Computed values

| compound | space group | system | method | remark | energy of formation [eV] |
|---|---|---|---|---|---|
| UWB4 | Cmmm | neutral vacancy on the tungsten sublattice, 24-atom cell, from the pure elements | DFT (PBEsol) | - | 2.42 |
| AlB2As3 | P3m1 | neutral vacancy on the aluminum sublattice, 54-atom cell, from the pure elements | OFR2 | doubtful: it includes the strain energy of another functional's geometry | 0.97 |